Compound & Space group & Case & Theory & Remark & Result \\
\hline
the reaction TiI4* → TiI3* + I* on Al-terminated Al3Ti(110) precovered with 7.1 CH3 per nm² & - & 1.4 nm² cell & RPBE//rev-vdW-DF2 & the layer has a lower arrangement that the search missed; the layer rearranges into a lower form than its reference; the search may have missed a lower arrangement of the layer; the layer is metastable; it binds differently on the clean surface & energy of the transition state less that on the clean surface, both relative to the gas 5.61 eV \\
gas-phase reaction Cu(dmap)2 + H → Cu(CH3N(CH3)CH2C(CH3)O)(dmap) + H2 & - & dmap: 1-dimethylamino-2-propoxide & transition-state theory with Eckart tunneling on ωB97M-V//ωB97X-D3(BJ) & not checked against measurements; spin-contaminated & log10 of the reaction probability per collision (100 °C, high-pressure limit) -3.1; log10 of the reaction probability per collision (200 °C, high-pressure limit) -2.9; log10 of the reaction probability per collision (300 °C, high-pressure limit) -2.8; log10 of the reaction probability per collision (400 °C, high-pressure limit) -2.7 \\
reactant-side complex (gas-phase ligand exchange, Pt(CH2CHCH2)2 + Ga(CH3)3 → Pt(CH2CHCH2)(CH3) + Ga(CH2CHCH2)(CH3)2) & - & spin multiplicity 1 & r2SCAN-D4//ωB97X-D3(BJ) & not checked against measurements & enthalpy at 298 K relative to the separated reactants -42.3 kJ/mol \\
SiC (polytype 3C, space group F-43m, dopant Mn, C-site dopant occupancy 3.12%, concentration 1.5×10²¹ cm⁻³) & - & neutral-dopant supercell, cell held at the pristine r2SCAN lattice, mirror-only site symmetry, spin-orbit coupling omitted & TASK on r2SCAN geometries & not checked against measurements; another form is close in energy, and other methods may prefer it & shift on doping of the lowest level into which the valence band edge splits (minority spin) -0.353 eV; spectral weight of the lowest level into which the valence band edge splits (minority spin) 36 %; shift on doping of the second-lowest level into which the valence band edge splits (minority spin) -0.278 eV; spectral weight of the second-lowest level into which the valence band edge splits (minority spin) 25 %; shift on doping of the third-lowest level into which the valence band edge splits (minority spin) 0.468 eV; spectral weight of the third-lowest level into which the valence band edge splits (minority spin) 13 % \\
the reaction Ru(chd)(CO)3* → Ru(CO)3* + chd* on Ru(10-15) & - & chd: 1,3-cyclohexadiene & harmonic transition-state theory on r2SCAN+rVV10//rev-vdW-DF2 & the same calculation in rev-vdW-DF2 missed its lab check on barriers; the barrier may be far too high, as the path may not begin at the reactant's lowest pose; it probably has a faster way to split; DFT didn't follow the whole path & log10 of the forward rate constant in s⁻¹ (200 °C) 0.9; log10 of the forward rate constant in s⁻¹ (300 °C) 2.9; log10 of the forward rate constant in s⁻¹ (400 °C) 4.2 \\
oxygen vacancy (V_O) close to the interface between amorphous La2O3 and amorphous SiO2 & - & at a depth of 3.3 Å in amorphous SiO2 from interface 1, 2-fold coordinated by Si & HSE06 & one site in one model; not converged with the cell's size; this method missed its lab check & transition level above valence band of amorphous La2O3 (0/-2) 3.83 eV; transition level below conduction band of amorphous La2O3 (0/-2) 0.89 eV; transition level above valence band of amorphous SiO2 (0/-2) 5.85 eV; transition level below conduction band of amorphous SiO2 (0/-2) 1.62 eV \\
anatase titania & - & N_O defect, spin-polarized, total moment 2 μB at charge state +3 and 1 μB at charge state +2, not the lowest-energy structure but a metastable one at charge state +2 & DD-r2SCAN & one charge is never the lowest (negative U); such values missed their lab check & vertical emission energy if radiative (electron capture at charge +3) 0.22 eV; vertical photoionization energy (electron release from charge +2) 3.09 eV \\
HfO2/SiO2 bilayer on (110) silicon & - & Si atom (bonded to 4 O at 1.62 to 1.63 Å; 4.4 Å from the defect's centre; 1.1 Å into the amorphous SiO2 from the Si/SiO2 interface at the channel's lower face) at interstitial H (charge -1; 0.6 Å into the amorphous SiO2 from the SiO2/HfO2 interface nearest the channel's lower face) in a stack & PBEsol ΔSCF on HSE06 geometries & atoms' shifts narrowly missed their lab check; one small model of the interface; the frozen core made Si's shifts 12% too large in test molecules; includes this model's interface dipole & core-level Si 2p binding-energy shift (relative to the mean line inside the Si without the defect) 2.90 eV; initial-state part of the Si 2p shift (relative to the mean line inside the Si without the defect) 1.21 eV; final-state (screening) part of the Si 2p shift (relative to the mean line inside the Si without the defect) 1.69 eV \\
glassy LaAlO3 & - & reaction La-O + HCl → La-Cl + H-O of one molecule with one La-O bond, for one 2.28 Å La–O bond chosen for its low-energy transition state, attacked La coordinated by 6 O, leaving O by 3 La, La–O–La angles 103° and 114° to that bond & r2SCAN+rVV10 & a learned potential made the glass; the molecule falls apart with no barrier; the attacked bond doesn't fully break & computed gap of the cell at Γ (in the product) 4.12 eV \\
Te-site-doped 2H-MoTe2 (P63/mmc) with an atomic ratio As/(Te + As) of 1% (2.6×10²⁰ cm⁻³) & - & bulk layered compound, periodic impurities in the neutral charge state, lattice vectors from r2SCAN+rVV10 before doping, SOC off & r2SCAN on r2SCAN+rVV10 geometries & not checked against measurements & energy of the conduction valley at K relative to the band edge (undoped host) 0.138 eV; change on doping in the energy of the conduction valley at K relative to the band edge -0.012 eV; depth of the valence valley at K below the valence band edge (undoped host) 0.071 eV; change on doping in the depth of the valence valley at K below the valence band edge 0.042 eV \\
RuO2 (ruthenium oxide) & P42/mnm & Ar_i migration, fastest direction: [001] & PBEsol + harmonic transition-state theory on rescaled r2SCAN geometries and vibrations & not checked against measurements; run without spin, though r2SCAN would give the crystal moments; the small cell strains the interstitial, raising its energy; most of the impurity would be trapped at vacancies, so a measured diffusivity would be lower; reaching this path from the most stable site may cost more & log10 of the diffusivity in m²/s (100 °C) -15.4; log10 of the diffusivity in m²/s (400 °C) -12.0; log10 of the diffusivity in m²/s (800 °C) -10.4; activation energy of diffusion (Arrhenius slope at 400 °C) 0.57 eV; log10 of the diffusion prefactor D0 in m²/s (400 °C) -7.7 \\
Ir (iridium) & Fm-3m & randomly placed Br atoms on Ir sites, c = 5.8/100 per lattice site & PBEsol & - & shortest distance from Br to the nearest Br 2.87 Å; shortest distance from Br to the nearest Ir 2.42 Å; shortest distance from Ir to the nearest Ir 2.59 Å \\
amorphous InGaO_x (In/Ga = 1/5) & - & O atom (bonded to 3 Ga; 3.30 Å from the defect) at an O vacancy (charge +2; the missing O was bonded to 1 In and 2 Ga; nearest metals Ga at 2.2 Å, Ga at 2.4 Å, Ga at 2.8 Å, Ga at 2.8 Å and In at 2.9 Å) & HSE06 on r2SCAN geometries & such values missed their lab check; a learned potential made the glass & quadrupole coupling C_Q of ¹⁷O 4.40 MHz \\
α-Al2O3 & R-3c & Zr on Al's site next to Zr on Al's site, charge -1, spin 1/2, about Ci symmetry, nucleus: Al with 6 O at 1.83 to 2.11 Å, 2.77 Å from the atom with the most spin, mean of 2 alike & HSE06 & the isotropic part lacks core polarization & principal ²⁷Al hyperfine value (smallest in size) 4.23 MHz; principal ²⁷Al hyperfine value (middle in size) 4.85 MHz; principal ²⁷Al hyperfine value (largest in size) 6.67 MHz \\
perovskite SrZrO3 with 1 Al_Zr and 1 Ta_Zr substitutions in 8 formula units & - & lowest-energy arrangement among those sampled, no residual stress, space group P-1, pseudocubic axes a ≤ b ≤ c, single domain, 0 K, constant-strain conditions & LDA & the same calculation in r2SCAN+rVV10 missed its lab check & lowest principal static permittivity 31.1; middle principal static permittivity 33.1; highest principal static permittivity 74.7 \\
amorphous InZnO_x (In/Zn = 5/1) & - & hydroxyl's O at interstitial H (charge +1) & LAK with a full core hole on r2SCAN geometries & such values missed their lab check; a learned potential made the glass; some sites include a lasting rearrangement of the glass & onset of the O K-edge absorption (where the cross-section reaches 0.25 Mb, with 1 eV broadening, calibrated to ZnO's measured peak, mean over 28 sites) 533.22 eV; onset of the O K-edge absorption (where the cross-section reaches 0.25 Mb, with 1 eV broadening, calibrated to ZnO's measured peak, lowest of 28 sites) 532.78 eV; onset of the O K-edge absorption (where the cross-section reaches 0.25 Mb, with 1 eV broadening, calibrated to ZnO's measured peak, highest of 28 sites) 533.85 eV; scatter (1σ) of the onset of the O K-edge absorption (over 28 sites) 0.28 eV; onset of the O K-edge absorption (where the cross-section reaches 0.25 Mb, with 1 eV broadening, calibrated to ZnO's measured peak, mean over the 6 sites where it's bonded to 2 In and 1 Zn) 533.29 eV; onset of the O K-edge absorption (where the cross-section reaches 0.25 Mb, with 1 eV broadening, calibrated to ZnO's measured peak, mean over the 17 sites where it's bonded to 3 In) 533.24 eV \\